Calculated properties

1. tetragonal Cr2Si2Yb(1 0 0) surface (space group No. 139), film 5.6 angstroms in thickness: SevenNet-l3i5 (machine-learned potential) surface energy γ 1.75 J m-2